Computed values

aqueous [TeCl(OH)3(H2O)2], octahedral, singlet by B3LYP-D4/C-PCM with 12 explicit outer waters => average Te–Cl bond length 3.052 angstrom, ⟨r(Te–O_OH)⟩ 1.969 angstrom, average Te–O_w bond distance 2.700 angstrom, number of solute–outer water hydrogen bonds with the solute as donor 7, hydrogen-bond number N_HB (donor: outer waters, acceptor: solute) 7
water-solvated [TeCl2(OH)2(H2O)] complex, square pyramidal, singlet by B3LYP-D4/C-PCM with 12 explicit outer waters => average Te–Cl bond length 2.608 angstrom, ⟨r(Te–O_OH)⟩ 1.950 angstrom, average Te–O_w bond distance 2.506 angstrom, number of solute–outer water hydrogen bonds with the solute as donor 4, hydrogen-bond number N_HB (donor: outer waters, acceptor: solute) 5